Relaxed structures from a DFT study of a Si vacancy near the interface of nitrided SiO2 on the polar faces of 4H-SiC

They can include metastable forms and reference structures, such as a clean host or a free molecule. Learned potentials proposed many of the starting structures, and made any amorphous part.

A periodic cell (C83H3N13O62Si121), relaxed in r2SCAN:
282
Lattice="11.0972 0 0 -0.4268 11.089 0 -0.4669 -0.38 26.8402" pbc="T T T"
C 7.967 0.724 0.555
C 2.002 2.083 0.73
C 3.261 7.309 0.707
C 0.184 7.97 0.699
C 10.107 2.963 0.812
C 6.318 6.539 0.762
N 4.979 1.405 0.936
C 1.189 5.081 0.883
N 8.35 8.81 0.893
N 5.38 9.591 0.873
N 10.52 10.997 0.91
N 7.072 3.633 0.982
N 4.166 4.308 0.985
N 9.227 5.848 1.018
N 2.422 10.276 0.956
Si 9.708 1.161 1.327
Si 5.002 7.877 1.287
Si 1.968 8.576 1.342
Si 10.022 9.314 1.303
Si 7.079 10.032 1.262
Si 1.55 0.352 1.379
Si 6.657 1.927 1.358
Si 3.73 2.614 1.38
Si 0.739 3.356 1.447
Si 8.755 4.16 1.447
Si 5.816 4.801 1.443
Si 2.917 5.536 1.446
Si 8.024 7.101 1.411
Si 4.113 10.783 1.371
Si -0.184 6.272 1.484
C 9.662 1.163 3.234
C 4.966 7.798 3.203
C 1.967 8.523 3.239
C 10.1 9.267 3.216
C 7.103 10.055 3.191
C 1.55 0.409 3.269
C 6.683 1.881 3.25
C 3.681 2.618 3.278
C 0.718 3.36 3.315
C 8.807 4.115 3.317
C 5.827 4.853 3.308
C 2.852 5.583 3.316
C -0.148 6.311 3.337
C 7.952 7.084 3.283
C 4.117 10.758 3.256
Si 6.25 0.165 3.885
Si 3.263 0.892 3.902
Si 0.278 1.64 3.922
Si 8.378 2.379 3.901
Si 5.396 3.114 3.906
Si 2.416 3.85 3.95
Si 7.526 5.357 3.926
Si 4.555 6.088 3.912
Si 1.564 6.814 3.92
Si 9.661 7.568 3.911
Si 6.671 8.324 3.863
Si 3.685 9.031 3.87
Si 0.696 9.768 3.882
Si 8.812 10.514 3.852
Si 10.525 4.582 3.958
C 6.249 0.161 5.787
C 3.271 0.892 5.79
C 0.279 1.647 5.827
C 8.379 2.377 5.792
C 5.401 3.116 5.796
C 2.406 3.854 5.846
C 10.527 4.59 5.846
C 7.517 5.358 5.803
C 4.55 6.091 5.796
C 1.56 6.823 5.808
C 9.653 7.576 5.793
C 6.664 8.312 5.77
C 3.687 9.03 5.779
C 0.703 9.766 5.78
C 8.808 10.509 5.756
Si 1.574 0.416 6.423
Si 9.661 1.134 6.399
Si 6.672 1.881 6.424
Si 3.68 2.607 6.435
Si 8.788 4.119 6.403
Si 5.811 4.847 6.426
Si 2.85 5.591 6.422
Si -0.164 6.348 6.407
Si 7.945 7.083 6.415
Si 4.968 7.809 6.42
Si 1.985 8.547 6.43
Si 10.093 9.298 6.415
Si 7.103 10.024 6.408
Si 4.119 10.751 6.422
Si 0.716 3.354 6.55
C 1.571 0.274 8.258
C 9.651 1.14 8.27
C 6.673 1.876 8.315
C 3.828 2.626 8.268
C 8.719 4.143 8.264
C 5.782 4.844 8.315
C 2.84 5.602 8.293
C -0.19 6.416 8.272
C 7.942 7.084 8.307
C 4.97 7.801 8.315
C 1.992 8.545 8.33
C 10.095 9.326 8.31
C 7.104 10.016 8.305
C 4.133 10.734 8.325
C 0.578 3.493 8.439
Si 9.957 2.893 8.828
Si 7.957 0.644 8.939
Si 7.055 3.616 8.928
Si 1.103 5.232 8.854
Si 9.225 5.847 8.909
Si 6.239 6.566 8.945
Si 0.266 8.098 8.945
Si 8.392 8.805 8.941
Si -0.119 -0.028 8.956
Si 4.949 1.362 8.969
Si 4.067 4.331 8.971
Si 3.272 7.309 8.963
Si 5.407 9.509 8.956
Si 2.432 10.284 8.984
Si 0.738 3.324 10.424
C 10.043 2.837 10.674
C 1.155 5.141 10.713
C 7.969 0.638 10.835
C 7.108 3.601 10.818
C 9.26 5.812 10.805
C 6.265 6.55 10.842
C 0.276 8.045 10.85
C 8.409 8.788 10.836
C -0.114 -0.081 10.858
C 4.947 1.377 10.864
C 4.126 4.335 10.878
C 3.272 7.289 10.868
C 5.406 9.493 10.862
C 2.412 10.272 10.897
Si 9.701 1.157 11.423
C 1.843 2.259 11.359
Si 8.849 4.064 11.376
Si -0.12 6.291 11.431
Si 7.987 7.05 11.427
Si 6.684 1.879 11.45
Si 5.856 4.823 11.483
Si 2.826 5.548 11.48
Si 4.982 7.755 11.502
Si 1.977 8.51 11.5
Si 10.116 9.287 11.481
Si 7.116 10.002 11.466
Si 4.135 10.732 11.498
Si 1.563 0.398 11.593
Si 3.696 2.627 11.552
C 1.1 2.977 12.605
C 9.765 1.14 13.315
C 6.732 1.864 13.321
C 8.961 4.01 13.273
C 8.024 7.032 13.293
C 5.949 4.807 13.4
C 2.856 5.471 13.411
C -0.082 6.197 13.366
C 4.991 7.699 13.426
C 1.988 8.446 13.388
C 10.14 9.275 13.398
C 7.138 9.987 13.356
C 4.167 10.687 13.39
C 3.791 2.583 13.455
C 1.631 0.33 13.581
Si -0.276 4.298 13.597
Si 0.42 1.754 13.835
Si 2.303 3.682 13.832
Si 8.465 2.332 13.905
Si 7.721 5.298 13.898
Si 9.707 7.531 13.942
Si 8.839 10.526 13.949
Si 6.293 0.141 13.969
Si 5.499 3.105 14.036
Si 6.727 8.237 13.979
Si 3.705 8.951 13.95
Si 3.379 0.854 14.07
Si 4.584 5.933 14.056
Si 1.595 6.681 14.073
Si 0.743 9.684 14.115
C 0.721 3.319 14.936
O 8.455 2.188 15.549
O 8.011 5.376 15.514
H 6.749 8.221 15.46
O 3.505 8.899 15.574
O 8.605 10.732 15.587
N 6.358 0.401 15.712
O 3.693 0.946 15.693
O 4.565 5.643 15.696
N 9.557 7.698 15.66
N 5.46 3.087 15.796
N 1.647 6.737 15.861
N 0.756 9.367 15.856
H 0.543 3.432 15.999
Si 7.983 0.759 16.197
Si 5.12 1.452 16.334
Si 2.154 8.376 16.308
Si 9.039 6.238 16.42
Si 5.041 4.477 16.748
O 10.406 5.366 16.714
Si -0.605 8.709 16.717
Si 0.642 6.198 17.195
O 6.134 5.176 17.729
O 8.27 6.707 17.733
O 0.045 7.619 17.744
O 7.977 0.89 17.777
O 3.932 3.907 17.83
O 2.615 8.341 17.834
O 9.759 9.618 17.842
O 4.966 1.511 17.951
Si 6.912 6.348 18.518
O 1.189 5.614 18.631
O 6.023 7.697 18.663
O 0.305 0.591 18.797
Si 4.014 2.571 18.763
O 2.538 1.943 18.941
Si 10.022 10.427 19.216
Si 7.651 0.392 19.274
O 6.051 10.352 19.304
Si 2.501 8.812 19.36
O 2.099 10.377 19.356
Si 1.743 0.695 19.545
Si 5.576 8.843 19.721
O 9.023 -0.256 19.791
O 7.453 5.828 19.941
Si 0.702 6.352 20.038
O 3.988 8.754 19.979
O 7.431 1.733 20.145
O 10.159 6.21 20.127
O 1.464 7.807 20.109
O 4.607 2.816 20.237
O -0.369 9.777 20.564
Si 8.816 5.526 20.762
O 8.928 3.898 20.873
O 1.43 0.834 21.144
O 6.266 8.46 21.125
Si 7.92 2.715 21.35
O 1.195 5.633 21.411
Si 5.12 2.623 21.755
Si 0.211 10.661 21.823
O 6.544 3.387 21.905
O 5.427 1.078 22.156
O 8.573 6.143 22.227
O 7.59 10.448 22.168
O 8.652 1.852 22.514
Si 6.609 9.217 22.495
O 10.525 0.054 22.757
O 3.984 3.128 22.773
O 1.255 9.907 22.809
Si 8.974 0.342 23.01
Si 1.287 5.782 23.013
O 5.297 9.806 23.227
O 7.337 8.177 23.45
Si 5.272 0.233 23.529
Si 7.723 6.622 23.495
O 2.336 6.929 23.453
O 1.826 4.378 23.576
O 6.385 5.724 23.669
O -0.106 6.133 23.745
O 3.713 0.224 23.876
Si 3.183 3.669 24.059
Si 2.023 10.367 24.169
O 8.632 0.026 24.579
O 4.573 7.332 24.704
O 6.139 0.856 24.772
O 4.197 4.691 24.796
Si 5.288 5.88 24.836
O 8.624 6.548 24.814
Si 2.975 7.533 24.802
O 2.552 9.067 24.948
O 1.493 0.148 25.13
O 2.644 2.539 25.086
Si 10.113 6.064 25.105
O -0.069 2.176 25.22
O 8.254 2.379 25.356
Si 7.595 0.873 25.517
O 9.963 4.483 25.473
Si 1.409 1.668 25.693
Si 9.717 2.926 25.833
O 2.51 6.709 26.13
O -0.306 7.161 26.13
O 6.122 5.888 26.214
H 0.768 4.704 26.634

A periodic cell (C83H3N13O62Si121, charge +1, net moment 1 μB), relaxed in r2SCAN:
282
Lattice="11.0972 0 0 -0.4268 11.089 0 -0.4669 -0.38 26.8402" pbc="T T T"
C 7.97 0.716 0.558
C 2.009 2.074 0.728
C 3.266 7.301 0.711
C 0.19 7.962 0.695
C 10.112 2.954 0.809
C 6.324 6.525 0.764
N 4.984 1.394 0.945
C 1.197 5.072 0.881
N 8.36 8.801 0.901
N 5.387 9.581 0.879
N 10.527 10.988 0.916
N 7.075 3.621 0.987
N 4.172 4.297 0.993
N 9.232 5.837 1.019
N 2.429 10.267 0.963
Si 9.713 1.152 1.319
Si 5.01 7.865 1.282
Si 1.973 8.567 1.343
Si 10.031 9.304 1.304
Si 7.087 10.023 1.259
Si 1.557 0.342 1.374
Si 6.661 1.917 1.361
Si 3.735 2.603 1.378
Si 0.745 3.345 1.433
Si 8.758 4.15 1.435
Si 5.822 4.788 1.448
Si 2.924 5.525 1.443
Si 8.031 7.09 1.408
Si 4.12 10.772 1.371
Si -0.178 6.264 1.471
C 9.67 1.152 3.235
C 4.975 7.783 3.204
C 1.972 8.516 3.248
C 10.114 9.258 3.226
C 7.113 10.043 3.193
C 1.559 0.4 3.274
C 6.686 1.872 3.26
C 3.685 2.606 3.287
C 0.722 3.351 3.311
C 8.809 4.104 3.309
C 5.832 4.834 3.32
C 2.858 5.57 3.321
C -0.14 6.305 3.329
C 7.962 7.072 3.286
C 4.125 10.746 3.262
Si 8.821 10.502 3.85
Si 6.261 0.152 3.883
Si 3.271 0.88 3.906
Si 0.286 1.629 3.905
Si 8.384 2.368 3.894
Si 5.394 3.097 3.925
Si 2.42 3.835 3.94
Si 10.523 4.58 3.92
Si 7.531 5.344 3.924
Si 4.564 6.074 3.912
Si 1.571 6.804 3.914
Si 9.67 7.56 3.908
Si 6.681 8.312 3.86
Si 3.695 9.017 3.868
Si 0.709 9.766 3.898
C 6.267 0.145 5.786
C 3.286 0.875 5.798
C 0.29 1.64 5.832
C 8.391 2.367 5.79
C 5.383 3.092 5.833
C 10.509 4.604 5.811
C 7.521 5.342 5.807
C 4.557 6.069 5.801
C 1.569 6.809 5.807
C 9.669 7.568 5.798
C 6.679 8.295 5.773
C 3.702 9.009 5.778
C 0.725 9.781 5.817
C 8.826 10.496 5.759
C 2.4 3.836 5.864
Si 9.671 1.121 6.388
Si 6.685 1.863 6.42
Si 0.664 3.383 6.437
Si 8.79 4.107 6.389
Si 5.818 4.824 6.429
Si 2.857 5.577 6.413
Si -0.152 6.341 6.394
Si 7.959 7.067 6.415
Si 4.982 7.789 6.416
Si 2.002 8.532 6.427
Si 10.114 9.289 6.418
Si 7.121 10.008 6.404
Si 4.141 10.727 6.415
Si 1.603 0.422 6.46
Si 3.673 2.574 6.474
C 9.714 1.125 8.262
C 6.708 1.858 8.308
C 8.795 4.121 8.26
C 5.801 4.792 8.317
C 2.86 5.54 8.288
C -0.163 6.344 8.271
C 7.969 7.06 8.309
C 4.991 7.766 8.31
C 2.013 8.514 8.324
C 10.149 9.312 8.312
C 7.142 10 8.3
C 4.166 10.704 8.311
C 1.703 0.508 8.376
C 3.599 2.479 8.385
Si 10.017 2.865 8.823
Si 7.993 0.631 8.938
Si 7.104 3.585 8.937
Si 1.148 5.218 8.884
Si 9.245 5.829 8.928
Si 6.257 6.532 8.948
Si 8.428 8.793 8.943
Si 5.439 9.481 8.95
Si -0.052 -0.042 8.956
Si 5.008 1.329 8.955
C 2.384 1.748 9.046
Si 4.089 4.263 8.973
Si 3.293 7.281 8.964
Si 0.301 8.059 8.956
Si 2.47 10.232 8.972
C 2.116 2.015 10.536
C 10.117 2.84 10.652
C 1.172 5.096 10.706
C -0.082 -0.099 10.844
C 8.013 0.628 10.826
C 5.027 1.341 10.838
C 7.154 3.587 10.822
C 9.279 5.802 10.819
C 6.287 6.533 10.838
C 8.434 8.776 10.833
C 5.438 9.47 10.848
C 4.159 4.312 10.863
C 3.294 7.255 10.861
C 0.297 8.013 10.855
C 2.456 10.205 10.87
Si 0.793 3.286 11.034
Si 9.735 1.136 11.42
Si 6.725 1.861 11.447
Si 3.735 2.572 11.44
Si 8.884 4.065 11.413
Si 8 7.046 11.437
Si 1.628 0.376 11.482
Si 5.882 4.811 11.481
Si 2.867 5.526 11.483
Si -0.117 6.272 11.476
Si 5.004 7.74 11.5
Si 2.004 8.48 11.497
Si 10.136 9.276 11.48
Si 7.141 9.991 11.462
Si 4.168 10.707 11.477
C 0.805 3.269 12.775
C 9.753 1.165 13.312
C 6.713 1.871 13.31
C 3.714 2.584 13.347
C 8.936 4.032 13.32
C 8.02 7.045 13.297
C 7.135 9.997 13.345
C 5.93 4.815 13.388
C 2.843 5.484 13.41
C -0.1 6.23 13.415
C 4.99 7.707 13.417
C 1.991 8.466 13.374
C 10.136 9.299 13.384
C 4.166 10.693 13.361
C 1.625 0.397 13.471
Si 0.394 1.816 13.849
Si 2.245 3.709 13.843
Si -0.328 4.349 13.819
Si 8.436 2.348 13.917
Si 7.694 5.314 13.915
Si 3.707 8.966 13.939
Si 8.83 10.545 13.944
Si 6.282 0.148 13.958
Si 3.362 0.868 14.006
Si 5.448 3.111 13.988
Si 9.699 7.566 13.954
Si 6.722 8.249 13.978
Si 4.574 5.946 14.052
Si 1.589 6.713 14.084
Si 0.743 9.725 14.071
C 0.758 3.288 15.113
O 7.992 5.422 15.524
H 6.735 8.241 15.458
O 3.661 0.959 15.628
O 8.422 2.192 15.556
O 3.507 8.928 15.559
O 8.586 10.746 15.576
N 6.33 0.408 15.697
N 5.388 3.095 15.745
O 4.557 5.665 15.687
N 9.531 7.756 15.662
N 0.756 9.416 15.816
N 1.652 6.779 15.858
Si 7.953 0.759 16.2
H 0.721 3.28 16.201
Si 5.077 1.457 16.301
Si 2.152 8.423 16.3
Si 9.017 6.295 16.429
Si 5.023 4.487 16.733
O 10.39 5.423 16.692
Si -0.605 8.765 16.701
Si 0.634 6.24 17.186
O 6.137 5.173 17.7
O 8.245 6.752 17.741
O 0.048 7.671 17.719
O 7.945 0.878 17.777
O 3.926 3.922 17.826
O 2.606 8.402 17.825
O 9.774 9.678 17.826
O 4.923 1.515 17.914
Si 6.891 6.347 18.518
O 1.174 5.647 18.616
O 5.98 7.68 18.677
O 0.286 0.64 18.828
Si 4.002 2.583 18.758
O 2.522 1.977 18.957
Si 10.018 10.458 19.222
Si 7.632 0.383 19.28
O 6.032 10.345 19.308
Si 2.481 8.845 19.362
O 2.082 10.411 19.363
Si 1.729 0.729 19.568
Si 5.551 8.838 19.731
O 9.006 -0.264 19.79
O 7.444 5.811 19.93
Si 0.691 6.37 20.034
O 3.962 8.768 19.99
O 7.422 1.729 20.145
O 10.149 6.213 20.119
O 1.441 7.83 20.094
O 4.623 2.807 20.223
O -0.372 9.798 20.563
Si 8.809 5.52 20.754
O 8.929 3.893 20.867
O 6.246 8.454 21.132
O 1.428 0.851 21.17
Si 7.92 2.711 21.347
O 1.196 5.652 21.401
Si 5.123 2.619 21.747
Si 0.21 10.668 21.831
O 6.545 3.385 21.905
O 5.427 1.074 22.157
O 8.566 6.137 22.22
O 7.587 10.44 22.168
O 8.651 1.846 22.511
Si 6.603 9.211 22.498
O 10.523 0.047 22.77
O 3.983 3.126 22.76
O 1.254 9.901 22.81
Si 8.97 0.335 23.007
Si 1.292 5.783 23.005
O 5.297 9.804 23.241
Si 5.27 0.233 23.53
Si 7.72 6.615 23.49
O 2.349 6.92 23.458
O 7.332 8.17 23.451
O 1.824 4.372 23.56
O 6.383 5.716 23.672
O -0.1 6.134 23.741
O 3.711 0.222 23.879
Si 3.18 3.664 24.045
Si 2.025 10.358 24.167
O 8.625 0.023 24.58
O 4.579 7.324 24.736
O 6.131 0.859 24.778
O 4.19 4.685 24.794
Si 5.288 5.866 24.839
O 8.625 6.538 24.81
Si 2.979 7.526 24.807
O 2.555 9.06 24.952
O 1.497 0.136 25.138
O 2.643 2.538 25.081
Si 10.116 6.061 25.095
O -0.066 2.166 25.221
O 8.253 2.379 25.36
Si 7.591 0.872 25.51
O 9.974 4.48 25.476
Si 1.414 1.66 25.683
Si 9.72 2.922 25.823
O 2.501 6.705 26.138
O -0.306 7.156 26.129
O 6.124 5.854 26.221
H 0.778 4.698 26.631

A periodic cell (C83H3N13O62Si121, charge +1, net moment 1 μB), relaxed in r2SCAN:
282
Lattice="11.0972 0 0 -0.4268 11.089 0 -0.4669 -0.38 26.8402" pbc="T T T"
C 7.975 0.71 0.544
C 2.015 2.069 0.711
C 3.276 7.3 0.694
C 0.198 7.958 0.689
C 10.117 2.949 0.795
C 6.333 6.524 0.759
N 4.995 1.388 0.923
C 1.205 5.07 0.864
N 8.366 8.795 0.894
N 5.396 9.576 0.867
N 2.439 10.26 0.942
N 10.532 10.98 0.899
N 7.084 3.617 0.976
N 4.183 4.296 0.975
N 9.24 5.834 1.014
Si 9.716 1.145 1.303
Si 6.67 1.912 1.348
Si 5.018 7.863 1.276
Si 1.983 8.563 1.331
Si 10.037 9.299 1.295
Si 7.094 10.018 1.251
Si 1.566 0.335 1.352
Si 3.746 2.599 1.353
Si 0.752 3.342 1.417
Si 8.766 4.145 1.429
Si 5.832 4.786 1.437
Si 2.934 5.528 1.422
Si 8.04 7.085 1.407
Si 4.129 10.768 1.355
Si -0.168 6.26 1.466
C 1.566 0.391 3.245
C 9.669 1.144 3.212
C 6.694 1.867 3.247
C 4.984 7.783 3.198
C 1.981 8.513 3.234
C 10.117 9.251 3.217
C 7.118 10.038 3.187
C 4.131 10.743 3.247
C 3.7 2.602 3.254
C 0.734 3.345 3.287
C 8.819 4.097 3.303
C 5.844 4.835 3.309
C 2.872 5.579 3.293
C -0.129 6.299 3.323
C 7.971 7.066 3.287
Si 8.826 10.496 3.842
Si 6.265 0.149 3.873
Si 3.276 0.88 3.878
Si 0.285 1.615 3.869
Si 8.391 2.362 3.886
Si 5.407 3.097 3.899
Si 2.442 3.843 3.896
Si 10.537 4.571 3.917
Si 7.545 5.337 3.924
Si 4.574 6.074 3.9
Si 1.582 6.802 3.905
Si 9.681 7.551 3.908
Si 6.689 8.307 3.857
Si 3.701 9.017 3.858
Si 0.713 9.758 3.875
C 6.263 0.145 5.781
C 3.28 0.883 5.776
C 0.281 1.62 5.763
C 8.391 2.358 5.787
C 5.401 3.098 5.804
C 2.434 3.853 5.781
C 10.539 4.579 5.806
C 7.543 5.33 5.813
C 4.571 6.074 5.793
C 1.579 6.812 5.802
C 9.682 7.553 5.803
C 6.686 8.291 5.772
C 3.703 9.016 5.772
C 0.722 9.768 5.79
C 8.825 10.489 5.755
Si 1.576 0.416 6.392
Si 9.672 1.118 6.381
Si 6.681 1.866 6.413
Si 3.683 2.604 6.401
Si 0.733 3.338 6.372
Si 8.823 4.089 6.399
Si 5.831 4.827 6.421
Si 2.868 5.581 6.401
Si -0.133 6.315 6.403
Si 7.969 7.059 6.416
Si 4.986 7.795 6.411
Si 2.001 8.54 6.42
Si 10.114 9.28 6.412
Si 7.118 10.007 6.4
Si 4.13 10.739 6.402
C 1.622 0.612 8.317
C 9.664 1.111 8.269
C 6.644 1.872 8.311
C 3.494 2.559 8.321
C 0.851 3.228 8.276
C 8.843 4.083 8.278
C 5.807 4.796 8.319
C 2.871 5.59 8.289
C -0.126 6.296 8.285
C 7.977 7.051 8.317
C 4.986 7.786 8.31
C 1.994 8.574 8.326
C 10.145 9.304 8.316
C 7.119 10.002 8.302
C 4.131 10.735 8.309
C 1.982 2.14 8.526
Si 10.124 2.819 8.835
Si -0.086 -0.027 8.94
Si 7.955 0.637 8.931
Si 4.907 1.373 8.94
Si 7.119 3.586 8.928
Si 1.185 5.069 8.86
Si 9.268 5.806 8.921
Si 6.253 6.539 8.943
Si 0.299 8.036 8.944
Si 8.42 8.794 8.939
Si 5.416 9.501 8.946
Si 4.069 4.296 8.95
Si 3.28 7.312 8.953
Si 2.421 10.326 8.958
C 10.098 2.824 10.692
C 1.177 5.099 10.729
C 7.99 0.633 10.834
C 4.968 1.348 10.843
C 7.136 3.585 10.825
C 9.274 5.799 10.826
C 6.265 6.524 10.842
C 8.435 8.791 10.837
C -0.047 -0.041 10.856
C 4.09 4.265 10.869
C 3.281 7.267 10.866
C 0.291 8.021 10.857
C 5.425 9.475 10.854
C 2.441 10.248 10.877
Si 0.685 3.383 11.131
Si 9.717 1.141 11.445
Si 6.696 1.868 11.45
Si 8.86 4.069 11.426
Si 7.991 7.047 11.434
Si 3.681 2.517 11.547
Si 5.851 4.793 11.483
Si 2.846 5.534 11.5
Si -0.126 6.284 11.48
Si 4.99 7.742 11.501
Si 1.989 8.496 11.498
Si 10.147 9.297 11.483
Si 7.13 9.995 11.464
Si 4.159 10.707 11.485
Si 1.67 0.412 11.6
C 0.811 3.252 12.837
C 9.741 1.161 13.337
C 6.694 1.871 13.318
C 8.922 4.032 13.337
C 8.009 7.047 13.298
C 3.703 2.587 13.433
C 5.913 4.813 13.395
C 2.834 5.488 13.431
C -0.109 6.232 13.425
C 4.979 7.709 13.423
C 1.98 8.474 13.381
C 10.13 9.304 13.391
C 7.125 9.998 13.353
C 4.152 10.698 13.378
C 1.614 0.397 13.559
Si 0.37 1.809 13.911
Si 8.421 2.346 13.93
Si 2.239 3.724 13.905
Si -0.354 4.364 13.858
Si 7.678 5.319 13.92
Si 3.697 8.965 13.949
Si 6.274 0.147 13.971
Si 5.45 3.116 14.02
Si 9.686 7.57 13.959
Si 6.711 8.25 13.982
Si 8.819 10.541 13.958
Si 3.359 0.861 14.074
Si 4.565 5.949 14.065
Si 1.579 6.719 14.095
Si 0.73 9.716 14.101
C 0.732 3.299 15.158
O 7.972 5.43 15.531
H 6.726 8.239 15.462
O 8.414 2.189 15.567
O 3.495 8.923 15.569
O 8.583 10.738 15.59
N 6.331 0.404 15.71
O 3.67 0.947 15.688
O 4.556 5.661 15.7
N 9.519 7.758 15.668
N 5.406 3.094 15.774
N 0.747 9.406 15.839
N 1.641 6.776 15.869
Si 7.954 0.754 16.214
H 0.677 3.306 16.244
Si 5.095 1.458 16.335
Si 2.145 8.415 16.317
Si 9.002 6.299 16.434
O 10.375 5.423 16.691
Si -0.619 8.759 16.717
Si 5.025 4.49 16.753
Si 0.621 6.236 17.194
O 6.135 5.176 17.719
O 0.033 7.663 17.732
O 7.946 0.878 17.788
O 3.921 3.921 17.834
O 8.239 6.756 17.75
O 2.606 8.387 17.839
O 9.759 9.674 17.837
O 4.948 1.525 17.947
Si 6.889 6.352 18.533
O 1.167 5.639 18.618
O 5.977 7.684 18.683
O 0.294 0.633 18.819
Si 4.008 2.589 18.775
O 2.532 1.969 18.963
Si 10.018 10.46 19.227
Si 7.634 0.388 19.294
O 6.038 10.346 19.32
Si 2.483 8.839 19.375
O 2.085 10.404 19.364
Si 1.733 0.723 19.569
Si 5.553 8.84 19.743
O 9.013 -0.248 19.801
O 7.445 5.815 19.941
Si 0.69 6.364 20.04
O 3.964 8.769 20.001
O 7.42 1.738 20.15
O 10.149 6.214 20.121
O 1.443 7.822 20.102
O 4.624 2.832 20.236
O -0.368 9.794 20.56
Si 8.811 5.523 20.763
O 8.932 3.896 20.874
O 6.251 8.448 21.138
O 1.424 0.849 21.167
Si 7.925 2.714 21.355
O 1.196 5.64 21.401
Si 5.13 2.627 21.756
Si 0.211 10.662 21.83
O 6.554 3.389 21.918
O 5.432 1.078 22.15
O 8.573 6.147 22.225
O 7.584 10.44 22.165
O 8.662 1.842 22.509
Si 6.603 9.211 22.504
O 10.524 0.035 22.77
O 3.989 3.13 22.767
O 1.262 9.897 22.799
Si 8.972 0.33 23.006
Si 1.295 5.783 23.005
O 5.294 9.806 23.234
O 2.35 6.926 23.444
Si 5.271 0.236 23.524
Si 7.725 6.62 23.496
O 7.333 8.173 23.459
O 1.83 4.378 23.567
O 6.392 5.714 23.669
O -0.098 6.135 23.736
O 3.711 0.231 23.865
Si 3.186 3.668 24.051
Si 2.031 10.36 24.157
O 8.626 0.016 24.576
O 4.587 7.325 24.713
O 6.134 0.861 24.769
O 4.199 4.687 24.797
Si 5.296 5.869 24.835
O 8.63 6.544 24.813
Si 2.989 7.531 24.791
O 2.571 9.066 24.938
O 1.497 0.136 25.121
O 2.648 2.536 25.077
Si 10.121 6.059 25.093
O -0.064 2.166 25.205
O 8.256 2.374 25.347
Si 7.593 0.869 25.504
O 9.973 4.478 25.463
Si 1.414 1.658 25.672
Si 9.722 2.918 25.812
O 2.512 6.71 26.12
O -0.296 7.153 26.122
O 6.135 5.867 26.214
H 0.781 4.7 26.614
